Calculated properties

Q: What does PBEsol with a finer k-mesh on r2SCAN+rVV10 geometries give for a short-circuited Pt(111)/wurtzite Al₀.₆₇Sc₀.₃₃N(0001)/Pt(111) capacitor (8 cation planes thick, ordered alloy with zigzag chains of the rarer cation, fcc Pt strained to fit the film, abrupt single-domain model, with 1/3 N added for each outermost cation at its top interface, polarized away from the top interface) (remark: not checked against measurements; includes any change in the interface's reconstruction)?
A: The uncorrected reaction energy for N uptake by the stoichiometric interface from N₂ at 0 K is 0.63 eV per N added.